Simulation summary

trigonal In2AlN3 [P-3m1, no. 164], -1.2% [0001] uniaxial strain by GLLB-SC → calculated smallest direct gap 2.253 eV
tetragonal SrRh2P2 [I4/mmm, no. 139] by DFT-PBEsol → volume 17.8 Å³/atom
tetragonal TaAs [I41md, no. 109] by DFT-PBEsol → elastic constant C44 96.37 GPa, Poisson's ratio (Hill average) 0.277, longitudinal speed of sound in a polycrystal 5.114 km/s, transverse speed of sound in a polycrystal 2.842 km/s, elastic Debye temperature 365.9 K
rock-salt LaTe [Fm-3m] by DFT-PBE → density of states within about 0.2 eV of the Fermi level 0.696 states/eV per atom, mean Fermi velocity 6.340 10⁵ m/s
hexagonal AlWC2 [P-6m2, no. 187] by DFT (r2SCAN) → phonon-limited resistivity at 300 K 8.8 μΩ cm
tetragonal Li2CaGeO4 [I-42m, no. 121], (001) in-plane biaxial strain of +1.5% by DFT (r2SCAN) → energy relative to the unstrained cell 2.130 meV/atom, mean in-plane stress, positive in tension 2.756 GPa
ThCr2Si2-type BaPd2As2 by DFT-PBEsol → density of states within about 0.2 eV of the Fermi level 0.433 states/eV per atom, Drude plasma energy (mean over directions) 4.730 eV, Drude plasma energy (in the basal plane) 4.258 eV, Drude plasma energy (along c) 5.554 eV, resistivity times mean free path, ρλ (mean over directions) 14.47 10⁻¹⁶ Ω m², resistivity times mean free path, ρλ (in the basal plane) 17.12 10⁻¹⁶ Ω m²
antifluorite Na2Te, under 6 GPa pressure by GW (G0W0@PBE) → calculated smallest direct gap 4.206 eV
cubic RuIr3 [Pm-3m, no. 221] by DFT-PBEsol → volume 13.9 Å³/atom
cubic NaSbF6 [Fm-3m, no. 225], +3% [111] uniaxial strain by DFT-PBEsol → energy relative to the unstrained cell 0.196 meV/atom, uniaxial stress, positive in tension 0.277 GPa
trigonal TaNbCN [P3m1, no. 156] by MACE-MPA-0 (machine-learned potential) → lowest optical phonon at the zone centre (negative if imaginary) 106.2 cm⁻¹
LaPd2 [P6/mmm] by DFT (r2SCAN) → volume 22.6 Å³/atom